DFT results

[r²SCAN with spin-orbit coupling] marcasite-type iron diselenide, temperature: 600, doping: 21: doping-optimized n-type power factor at 600 K for a 10 fs scattering time = 75.0 μW/(cm K²), best-axis power factor S²σ at optimal electron doping at 600 K for a relaxation time of 10 fs = 86.8 μW/(cm K²), m*_cond (p = 10²¹ cm⁻³, T = 600 K) = 1.79 m_e, power factor S²σ at optimal hole doping at 600 K for a relaxation time of 10 fs = 36.1 μW/(cm K²), (S²σ)_max for hole doping along the highest-PF axis (CRTA, τ = 10 fs, T = 600 K) = 39.9 μW/(cm K²)
[a relaxation time of 10 fs in r²SCAN with spin-orbit coupling] Tl₃NbS₄ [I4̄3m], temperature: 600, doping: 21: doping-optimized n-type power factor at 600 K for a 10 fs scattering time = 20.4 μW/(cm K²), power factor S²σ at optimal hole doping at 600 K for a relaxation time of 10 fs = 45.1 μW/(cm K²)
[a relaxation time of 10 fs in r²SCAN with spin-orbit coupling] sodium tetrathiovanadate (Na₃VS₄) [I4̄3m], temperature: 600, doping: 21: doping-optimized n-type power factor at 600 K for a 10 fs scattering time = 22.9 μW/(cm K²), power factor S²σ at optimal hole doping at 600 K for a relaxation time of 10 fs = 35.0 μW/(cm K²)
[a relaxation time of 10 fs in r²SCAN with spin-orbit coupling] samarium trihydride (SmH₃) [I4/mmm], temperature: 600, doping: 20: doping-optimized n-type power factor at 600 K for a 10 fs scattering time = 58.0 μW/(cm K²), power factor S²σ at optimal hole doping at 600 K for a relaxation time of 10 fs = 22.8 μW/(cm K²)
[a relaxation time of 10 fs in r²SCAN with spin-orbit coupling] palladium(II) chloride (PdCl₂) [C2/c], temperature: 600, doping: 21: doping-optimized n-type power factor at 600 K for a 10 fs scattering time = 36.7 μW/(cm K²), power factor S²σ at optimal hole doping at 600 K for a relaxation time of 10 fs = 27.2 μW/(cm K²)
[a relaxation time of 10 fs in r²SCAN with spin-orbit coupling] dipotassium diselenide (KSe) [Immm], temperature: 600, doping: 21: doping-optimized n-type power factor at 600 K for a 10 fs scattering time = 55.9 μW/(cm K²), power factor S²σ at optimal hole doping at 600 K for a relaxation time of 10 fs = 13.8 μW/(cm K²)
[a relaxation time of 10 fs in r²SCAN with spin-orbit coupling] KAuTe [Pmma], temperature: 600, doping: 20: doping-optimized n-type power factor at 600 K for a 10 fs scattering time = 12.7 μW/(cm K²), power factor S²σ at optimal hole doping at 600 K for a relaxation time of 10 fs = 36.8 μW/(cm K²)
[a relaxation time of 10 fs in r²SCAN with spin-orbit coupling] NaCuTe [P4/nmm], temperature: 600, doping: 20: doping-optimized n-type power factor at 600 K for a 10 fs scattering time = 53.5 μW/(cm K²), power factor S²σ at optimal hole doping at 600 K for a relaxation time of 10 fs = 23.6 μW/(cm K²)
[a relaxation time of 10 fs in r²SCAN with spin-orbit coupling] β-cadmium uranate, temperature: 600, doping: 20: doping-optimized n-type power factor at 600 K for a 10 fs scattering time = 10.6 μW/(cm K²), power factor S²σ at optimal hole doping at 600 K for a relaxation time of 10 fs = 22.3 μW/(cm K²)
[Boltzmann transport at a constant relaxation time (r²SCAN's bands fitted to HSE06's, with spin-orbit coupling)] LuCuTe₂ [R3m]: doping-optimized n-type power factor at 600 K for a 10 fs scattering time = 38.4 μW/(cm K²), best-axis power factor S²σ at optimal electron doping at 600 K for a relaxation time of 10 fs = 48.1 μW/(cm K²), power factor S²σ at optimal hole doping at 600 K for a relaxation time of 10 fs = 11.4 μW/(cm K²), (S²σ)_max for hole doping along the highest-PF axis (CRTA, τ = 10 fs, T = 600 K) = 13.5 μW/(cm K²), conductivity effective mass at an electron concentration of 10²⁰ cm⁻³ and 600 K = 0.44 m_e, constant-relaxation-time thermoelectric power for 10²⁰ electrons/cm³ at 600 K = -226 μV K⁻¹
[a relaxation time of 10 fs in r²SCAN with spin-orbit coupling] titanium triselenide (TiSe₃) [Cmcm], temperature: 600, doping: 21: doping-optimized n-type power factor at 600 K for a 10 fs scattering time = 85.8 μW/(cm K²), power factor S²σ at optimal hole doping at 600 K for a relaxation time of 10 fs = 19.3 μW/(cm K²)
[a relaxation time of 10 fs in r²SCAN with spin-orbit coupling] Cu₂SiS₃ [Imm2], temperature: 600, doping: 20: doping-optimized n-type power factor at 600 K for a 10 fs scattering time = 30.9 μW/(cm K²), power factor S²σ at optimal hole doping at 600 K for a relaxation time of 10 fs = 21.0 μW/(cm K²)